Computed values

crystal	space group	theory	VRH shear modulus G [GPa]	VRH Young's modulus [GPa]	νH	longitudinal sound velocity vl (polycrystalline) [km s⁻¹]	transverse elastic wave velocity in the polycrystal [km s⁻¹]	Debye temperature from elastic constants [K]
TaCu	P4/nmm	MACE-MPA-0 (machine-learned potential)	36.64	102.4	0.398	4.023	1.659	225.4